First-principles data

| crystal | space group | case | method | remark | result |
|---|---|---|---|---|---|
| InCu$_{2}$Mg$_{3}$ | P4/mmm | - | r2SCAN+SOC | - | average DOS within approximately ±0.2 eV of the Fermi level 0.286 states/eV per atom |
| SnNbTiC | P6$_{3}$mc | - | DFT (PBEsol) | - | average DOS within approximately ±0.2 eV of the Fermi level 0.545 states/eV per atom; Voigt–Reuss–Hill shear modulus 90.43 GPa; VRH Young's modulus 229.8 GPa; second-order elastic constant C$_{11}$ 266.8 GPa; second-order elastic constant C$_{12}$ 116.8 GPa; second-order elastic constant C$_{13}$ 111.0 GPa |
| Mo$_{4}$Al | I4/m | - | mBEEF | - | average DOS within approximately ±0.2 eV of the Fermi level 0.539 states/eV per atom |
| Ag2Zn3 | P-3m1 | - | hybrid DFT (HSE06) | - | average DOS within approximately ±0.2 eV of the Fermi level 0.322 states/eV per atom |
| TiSe (titanium monoselenide) | P6$_{3}$/mmc | - | HISS | - | average DOS within approximately ±0.2 eV of the Fermi level 0.339 states/eV per atom; Fermi velocity averaged over the Fermi surface 2.896 10⁵ m/s |
| Ba2CaRuSe6 | I4/m | - | PBEsol+SOC | - | average DOS within approximately ±0.2 eV of the Fermi level 0.701 states/eV per atom; maximum spin magnetic moment on a single atom 0.109 μ_B; maximum magnitude of the site-projected orbital moment 0.033 μ_B |
| L10 PtV | - | +1% uniaxial deformation along [001] | r2SCAN-L | - | average DOS within approximately ±0.2 eV of the Fermi level 0.723 states/eV per atom; Fermi velocity averaged over the Fermi surface 4.415 10⁵ m/s; elastic strain energy 1.488 meV atom⁻¹; uniaxial stress (tension positive) 3.455 GPa |
| SnSi$_{3}$ | P$\bar{6}$m2 | - | DFT (LDA) | - | average DOS within approximately ±0.2 eV of the Fermi level 0.117 states/eV per atom |
| Au$_{2}$W$_{3}$Ti$_{3}$ | R32 | - | HISS | - | average DOS within approximately ±0.2 eV of the Fermi level 0.584 states/eV per atom |
| Ag$_{2}$Ca | Imma | - | DFT (PBEsol) | - | average DOS within approximately ±0.2 eV of the Fermi level 0.374 states/eV per atom; Drude ħω_p (rms average over x, y and z) 5.165 eV; orientation-averaged ρλ product 15.11 10⁻¹⁶ Ω m² |
| AlCuRu$_{2}$ | P4/mmm | - | MS-PBEl | - | average DOS within approximately ±0.2 eV of the Fermi level 0.742 states/eV per atom |
| GaCo$_{2}$La | R$\bar{3}$m | - | DFT (r2SCAN) | - | average DOS within approximately ±0.2 eV of the Fermi level 0.565 states/eV per atom; Fermi velocity averaged over the Fermi surface 3.795 10⁵ m/s; spin polarization P close to the Fermi level -22.74 %; maximum spin magnetic moment on a single atom 1.676 μ_B |
| Cu$_{2}$AgBr$_{4}$ | I$\bar{4}$ | cell parameters taken from AgCu$_{2}$I$_{4}$ | GFN1-xTB (tight binding) | - | average DOS within approximately ±0.2 eV of the Fermi level 2.282 states/eV per atom |
| Rh$_{6}$NbHf | P4/mmm | - | HISS+SOC | - | average DOS within approximately ±0.2 eV of the Fermi level 0.368 states/eV per atom |
| AlInPSb | R3m | biaxially strained by -3.6% in the (0001) plane | DFT (r2SCAN) | - | average DOS within approximately ±0.2 eV of the Fermi level 0.113 states/eV per atom; elastic strain energy 27.93 meV atom⁻¹; average of the two in-plane principal stresses (tension taken as positive) -4.564 GPa |
| WTa$_{2}$TiN$_{4}$ | P3m1 | - | LDA (VWN) | - | average DOS within approximately ±0.2 eV of the Fermi level 0.270 states/eV per atom |
| WNbS2Se2 | P-6m2 | in the unit cell of WVS2Se2 | DFT (r2SCAN) | - | average DOS within approximately ±0.2 eV of the Fermi level 0.459 states/eV per atom |
| TaSi | Pnma | +1% strain along [001], no Poisson relaxation | OFR2 | - | average DOS within approximately ±0.2 eV of the Fermi level 0.507 states/eV per atom; elastic strain energy 1.899 meV atom⁻¹; uniaxial stress (tension positive) 4.197 GPa |
| Cu$_{4}$IrNb | F$\bar{4}$3m | - | r2SCAN-L | doubtful: the average over energy may be far from the value at the Fermi level itself, and can even change the other way | average DOS within approximately ±0.2 eV of the Fermi level 0.224 states/eV per atom |
| Zn$_{3}$AgY$_{3}$Si$_{2}$ | P$\bar{6}$2m | - | DFT (PBEsol) | - | average DOS within approximately ±0.2 eV of the Fermi level 0.274 states/eV per atom; Voigt–Reuss–Hill shear modulus 59.94 GPa; VRH Young's modulus 148.4 GPa; second-order elastic constant C$_{11}$ 152.9 GPa; second-order elastic constant C$_{12}$ 45.78 GPa; second-order elastic constant C$_{13}$ 73.50 GPa |
| ZrLa$_{4}$ | R$\bar{3}$m | at p = 2 GPa | DFT (LDA) | - | average DOS within approximately ±0.2 eV of the Fermi level 1.555 states/eV per atom |
| CuGaSe2 | P3m1 | - | hybrid DFT (HSE06) | - | average DOS within approximately ±0.2 eV of the Fermi level 0.058 states/eV per atom |
| Ba3Ca | Fm-3m | - | DFT (r2SCAN) | - | average DOS within approximately ±0.2 eV of the Fermi level 1.599 states/eV per atom; Drude ħω_p (rms average over x, y and z) 1.982 eV; orientation-averaged ρλ product 30.69 10⁻¹⁶ Ω m² |
| rutile-type ruthenium dioxide | - | - | HSE12s | - | average DOS within approximately ±0.2 eV of the Fermi level 0.128 states/eV per atom |